r2SCAN+rVV10 predicts that SbSeBr (C2/m) (no spin) has a formation energy per atom of -0.48 eV/atom. HSE06 gives orthorhombic Li3CuZn2Te3Se (#36) a formation energy per atom of -0.77 eV/atom. r²SCAN gives hexagonal Y2Ru2Te (#194) a formation energy per atom of -0.77 eV/atom. r²SCAN predicts that monoclinic RbBiSbF7 (#4) has a formation energy per atom of -2.65 eV/atom.